## 3R beta-CuCNS
DFT (PBEsol) results
softest optical mode frequency at q = 0 (negative if unstable): 128.8 cm⁻¹
mean clamped-ion dielectric constant: 5.052
n_avg (long-wavelength limit, mean over directions): 2.248
birefringence (ne − no): 0.578

## α-PbO2 (space group Pbcn), +1.2% shear strain between [001] and [100]
DFT (PBEsol) results
softest optical mode frequency at q = 0 (negative if unstable): 77.66 cm⁻¹

## Ba1 Fe1 O6 Se1 (space group P312)
DFT (PBEsol) results
softest optical mode frequency at q = 0 (negative if unstable): 93.48 cm⁻¹

## C1 Ge1 Sn2 (space group R3m)
DFT (PBEsol) results
softest optical mode frequency at q = 0 (negative if unstable): 35.87 cm⁻¹